r²SCAN gives MnNiPtZn (space group I4̄m2) a net magnetic moment μ of 0.0 μB/atom.

r²SCAN gives Mn4ZnGa3 (space group Pmmm) a density of electronic states at ε_F of 0.52 per eV per atom.

r2SCAN+rVV10 gives C₂₁H₁₆N₂ (space group P1̄) an electron occupation of the 2p subshell per carbon atom of 2.8, a carbon 2p band centre (filled states only, valence band top at zero) of -5.10 eV, an electron occupation of the 1s subshell per hydrogen atom of 0.7, a hydrogen 1s band centre (filled states only, valence band top at zero) of -6.15 eV, an electron occupation of the 2p subshell per nitrogen atom of 3.7 and a nitrogen 2p band centre (filled states only, valence band top at zero) of -4.61 eV.

r2SCAN shifted to the HSE06 gap predicts that LN-type zinc metatitanate has a long-wavelength index of refraction of 2.22, a high-frequency relative permittivity of 4.94, a 589 nm refractive index of 2.29, a Δn(λ → ∞) of 0.114, a Δn at 589 nm of 0.123 and an Abbe number of 24.

r²SCAN predicts that Ag₃Zn₄Al₄ (space group P1̄) has a density of electronic states at ε_F of 0.29 per eV per atom.

r2SCAN shifted to the HSE06 gap gives RbCrUO6(OH)·H2O (space group P21/c) a long-wavelength index of refraction of 1.84, a high-frequency relative permittivity of 3.39, a 589 nm refractive index of 1.90, a Δn(λ → ∞) of 0.025, a Δn at 589 nm of 0.025 and an Abbe number of 18.

r2SCAN+rVV10 gives CaLaN (space group P4/nmm) a calculated bandgap energy of 0.0 eV.

r²SCAN predicts that Sc4SbAs3 (space group Cmmm) has a shear modulus μ of 54.3 GPa, a modulus of elasticity in tension of 134 GPa, a transverse contraction ratio of 0.24, a ρ_calc of 5.03 g/cm3, a B of 85.5 GPa and an A^U of 0.49.

r2SCAN+rVV10 gives K2MgP2S6 (space group P21/c) a first-neighbor distance r(P–S) of 2.02 Å, a first-neighbor distance r(Mg–S) of 2.61 Å and a first-neighbor distance r(K–S) of 3.18 Å.

r²SCAN predicts that MoPd₂Pt₃ (space group Cmmm) has an interband contribution to ε_2 at 3 eV of 22 and an interband contribution to ε_2 at 5 eV of 5.5.

r2SCAN shifted to the HSE06 gap predicts that RbGeF₅ (space group P4/mmm) has a direct absorption onset at α = 1 μm⁻¹ of 8.46 eV, a calculated offset of the absorption onset above the band gap of 0.77 eV, a direct absorption onset at α = 10 μm⁻¹ of 9.03 eV, an α_direct at λ = 589 nm of 0.00 per μm and a theoretical maximum power conversion efficiency of a 0.5 μm thick solar cell from direct absorption of 0.0 %.

r²SCAN predicts that Sc₃PdAl₁₂ (space group P4/mmm) has a Pd-site V_zz of 2.37 ×10²¹ V/m², an EFG asymmetry parameter η at the Pd site of 0.00, a modulus of the palladium nuclear quadrupole coupling e²Qq/h of 37.9 MHz and a highest Pd NQR frequency of 11.4 MHz.

r2SCAN+rVV10 predicts that Sr₄Pd₃Bi₈ (space group P4̄m2) has a ρ × λ (worst axis) of 120 ×10⁻¹⁶ Ω m².

r2SCAN with spin–orbit coupling predicts that FrBiTe2 (space group R-3m) has a band gap E_g including spin-orbit coupling (r2SCAN) of 0.64 eV.

HSE predicts that C₁₇H₁₇NO₂S (space group P2₁) has a calculated minimum direct energy gap of 4.27 eV and a calculated E_g (with SOC) of 4.24 eV.

r2SCAN shifted to the HSE06 gap gives NaTlCdF₆ (space group P4₂nm) a direct absorption onset at α = 1 μm⁻¹ of 5.24 eV, a calculated offset of the absorption onset above the band gap of 0.64 eV, a direct absorption onset at α = 10 μm⁻¹ of 5.83 eV, an α_direct at λ = 589 nm of 0.00 per μm and a theoretical maximum power conversion efficiency of a 0.5 μm thick solar cell from direct absorption of 0.0 %.

r²SCAN predicts that SrAgIn₂ (space group R3̄m) has a perceptual lightness L* of 70, a redness (a*) of 6, a b* (CIELAB color) of -1 and a C* of 6.

r²SCAN gives Sc2AlGeC (space group P4/mmm) a first-neighbor distance r(Al–C) of 1.96 Å, a first-neighbor distance r(Sc–C) of 2.26 Å and a first-neighbor distance r(Sc–Ge) of 2.99 Å.

r2SCAN+rVV10 gives ZnSnSbAs (space group R3m) a m_n* parallel to the (001) plane of 0.19 mₑ and an electron effective mass along c of 0.14 mₑ.

r²SCAN predicts that Y3Ni2Zn4 (space group C2/m) has an elastic constant C11 of 114 GPa, an elastic constant C12 of 74.4 GPa, an elastic constant C13 of 57.9 GPa, an elastic constant C22 of 133 GPa, an elastic constant C23 of 74.6 GPa and an elastic constant C33 of 105 GPa.

r2SCAN+U gives K₄UNb₃O₁₂ (space group Im3̄m) a U spin moment magnitude (with SOC) of 0.82 μB.

r2SCAN+rVV10 gives CsScCl₂F₂ (space group P4/mmm) a m_h (∥ ab) of 2.6 mₑ and a hole eff. mass (c direction) of 3.3 mₑ.

r²SCAN gives Mn2Zn5Ga (space group Pbam) a net magnetic moment μ of 0.0 μB/atom.

r²SCAN predicts that MoPd3Cu2 (space group P4/mmm) has an electron occupation of the 4d subshell per molybdenum atom of 5.1, a barycentre of the filled part of the Mo 4d band referenced to the Fermi energy of -2.63 eV, an electron occupation of the 4d subshell per palladium atom of 9.3, a barycentre of the filled part of the Pd 4d band referenced to the Fermi energy of -3.15 eV, an electron occupation of the 3d subshell per copper atom of 9.8 and a barycentre of the filled part of the Cu 3d band referenced to the Fermi energy of -2.23 eV.

r²SCAN predicts that AgScS₂ (space group P3m1) has a hull distance of 0.0 meV atom⁻¹, an atomisation energy per atom of 4.63 eV per atom and a ρ_calc of 4.31 g/cm3.

r²SCAN predicts that SrPdCuGa₂ (space group I4̄m2) has a ρ × λ (worst axis) of 17.6 ×10⁻¹⁶ Ω m².

r2SCAN+rVV10 predicts that C6H14O9 (space group C2/c) has a hull distance of 511 meV atom⁻¹, an atomisation energy per atom of 4.01 eV per atom and a ρ_calc of 1.69 g/cm3.

r2SCAN shifted to the HSE06 gap predicts that RbLi2SnF8 (space group P-1) has a long-wavelength index of refraction of 1.42, a high-frequency relative permittivity of 2.01, a 589 nm refractive index of 1.43, a Δn(λ → ∞) of 0.126, a Δn at 589 nm of 0.147 and an Abbe number of 43.

r²SCAN predicts that Ta₃V₃Rh₂ (space group R32) has an ω_p of 3.56 eV, a Fermi velocity v_F (rms) of 4.08 ×10⁵ m/s, a resistivity–mean free path product (ρλ) of 16.3 ×10⁻¹⁶ Ω m², a smallest principal plasma frequency of 3.54 eV, a highest plasma frequency ω_p in any direction of 3.57 eV and a best-axis ρλ of 16.2 ×10⁻¹⁶ Ω m².

r²SCAN predicts that Y₃HfNi₈ (space group R3m) has an interband contribution to ε_2 at 3 eV of 13 and an interband contribution to ε_2 at 5 eV of 7.4.

r²SCAN gives Y₂Pd₃ZnGe₄ (space group P4̄m2) a shear modulus μ of 31.8 GPa, a modulus of elasticity in tension of 87.3 GPa, a transverse contraction ratio of 0.37, a ρ_calc of 7.77 g/cm3, a B of 113 GPa and an A^U of 1.1.

r²SCAN predicts that recoil-free γ-ray resonance absorption by tin-119 in AcSnSbO₆ (space group P3̄1c) has a δ(Sn) relative to CaSnO₃ or SnO₂ of 0.14 mm/s, a nuclear quadrupole splitting of Sn of -0.35 mm/s, a Sn-site V_zz of 4.19 ×10²¹ V/m² and an EFG asymmetry parameter η at the Sn site of 0.00.